Simulation summary

Q: What does r²SCAN on HSE06 geometries give for Au on Si's site next to interstitial Li in diamond cubic Si (Fd-3m) (charge -1, spin 1/2, about C1 symmetry)?
A: The total net spin on gold atoms is 0.18 electrons, the total net spin on lithium atoms is 0.01 electrons and the total net spin on silicon atoms is 0.81 electrons.